{"compound": "orthorhombic TlAgTeO3", "space_group": "#45", "method": "r2SCAN+rVV10 and r2SCAN", "effective e33 along the optimum direction [C/m²]": 1.02, "maximum longitudinal piezoelectric strain coefficient [pC/N]": 29.1, "highest piezoelectric d constant for shear deformation [pC/N]": 27.6, "absolute hydrostatic piezoelectric constant dh [pC/N]": 16.5, "piezoelectric voltage constant g33 maximized over crystal orientation [mV m/N]": 181, "largest squared thickness coupling factor [%]": 15.0}
{"compound": "hexagonal NaSnN", "space_group": "#186", "method": "r2SCAN+rVV10 and r2SCAN", "effective e33 along the optimum direction [C/m²]": 0.45, "maximum longitudinal piezoelectric strain coefficient [pC/N]": 9.7, "highest piezoelectric d constant for shear deformation [pC/N]": 23.3, "absolute hydrostatic piezoelectric constant dh [pC/N]": 3.5, "piezoelectric voltage constant g33 maximized over crystal orientation [mV m/N]": 90.6, "largest squared thickness coupling factor [%]": 2.3}
{"compound": "Al4SbAs3", "space_group": "P-43m", "method": "r2SCAN+rVV10 and r2SCAN", "effective e33 along the optimum direction [C/m²]": 0.08, "maximum longitudinal piezoelectric strain coefficient [pC/N]": 0.8, "highest piezoelectric d constant for shear deformation [pC/N]": 1.3, "absolute hydrostatic piezoelectric constant dh [pC/N]": 0.0, "piezoelectric voltage constant g33 maximized over crystal orientation [mV m/N]": 8.2, "largest squared thickness coupling factor [%]": 0.0}
{"compound": "alpha-gallium(III) phosphate", "method": "r2SCAN", "effective e33 along the optimum direction [C/m²]": 0.22, "maximum longitudinal piezoelectric strain coefficient [pC/N]": 4.9, "highest piezoelectric d constant for shear deformation [pC/N]": 9.9, "absolute hydrostatic piezoelectric constant dh [pC/N]": 0.0, "piezoelectric voltage constant g33 maximized over crystal orientation [mV m/N]": 94.3, "largest squared thickness coupling factor [%]": 1.5}
{"compound": "La3AsS6", "space_group": "Cmc21", "method": "r2SCAN+rVV10 and r2SCAN", "effective e33 along the optimum direction [C/m²]": 0.69, "maximum longitudinal piezoelectric strain coefficient [pC/N]": 12.0, "highest piezoelectric d constant for shear deformation [pC/N]": 11.8, "absolute hydrostatic piezoelectric constant dh [pC/N]": 7.0, "piezoelectric voltage constant g33 maximized over crystal orientation [mV m/N]": 95.8, "largest squared thickness coupling factor [%]": 5.6}
{"compound": "tetragonal In2TeS2", "space_group": "#109", "method": "r2SCAN+rVV10 and r2SCAN", "effective e33 along the optimum direction [C/m²]": 0.20, "maximum longitudinal piezoelectric strain coefficient [pC/N]": 8.4, "highest piezoelectric d constant for shear deformation [pC/N]": 11.9, "absolute hydrostatic piezoelectric constant dh [pC/N]": 1.2, "piezoelectric voltage constant g33 maximized over crystal orientation [mV m/N]": 127, "largest squared thickness coupling factor [%]": 1.7}
{"compound": "cubic Mg4B6O12S", "space_group": "#217", "method": "r2SCAN", "effective e33 along the optimum direction [C/m²]": 0.46, "maximum longitudinal piezoelectric strain coefficient [pC/N]": 2.7, "highest piezoelectric d constant for shear deformation [pC/N]": 4.6, "absolute hydrostatic piezoelectric constant dh [pC/N]": 0.0, "piezoelectric voltage constant g33 maximized over crystal orientation [mV m/N]": 38.0, "largest squared thickness coupling factor [%]": 1.1}
{"compound": "tetragonal Sm3Si6N11", "space_group": "#100", "method": "r2SCAN", "effective e33 along the optimum direction [C/m²]": 1.49, "maximum longitudinal piezoelectric strain coefficient [pC/N]": 4.7, "highest piezoelectric d constant for shear deformation [pC/N]": 6.5, "absolute hydrostatic piezoelectric constant dh [pC/N]": 5.2, "piezoelectric voltage constant g33 maximized over crystal orientation [mV m/N]": 44.5, "largest squared thickness coupling factor [%]": 6.8}